- Ir5Ni (Pm), at 4 gigapascals: DFT (PBEsol) calculated band gap 0.0 eV
- B2 strontium sulfide, at 3 gigapascals: SOGGA11-X calculated band gap 4.3 eV; vs measured: SrS (Fm-3m) at ambient pressure: band gap = 4.1 eV (298 K)
- BaAg4Sb2 (R-3m): DFT (r2SCAN) calculated band gap 0.0 eV
- NpPd2Si2 (I4/mmm), +3.6% biaxial strain parallel to (110), zero out-of-plane strain: r2SCAN-L (remark: not the ground state) calculated band gap 0.0 eV